At the r2SCAN level, interstitial Ag in 4H-SiC in P63mc (net spin 1 μB at charge 0 and 0 μB at charge -1, in a metastable form at charge -1) (remark: one charge is never the lowest (negative U); such energies were too low in their lab check) shows a vertical excitation energy from the defect level to the CBM, initial charge state -1 of 0.87 eV, a vertical emission energy for radiative hole capture at charge state -1 of 1.73 eV and a vertical absorption energy for exciting a valence band electron to the defect at charge 0 of 2.59 eV.